First-principles data

Formula & System & Method & ΔZPE‡ [eV] & ΔZPE of reaction (to separated products) [eV] \\
\hline
Ge(110) surface with its remaining dangling bonds terminated by H & reaction F* + H* → HF(g) (recombinative desorption) at two top atoms that face each other across a trough (Ge-F and Sn-H), 1.36 nm² cell & r2SCAN+rVV10 & -0.06 & 0.01 \\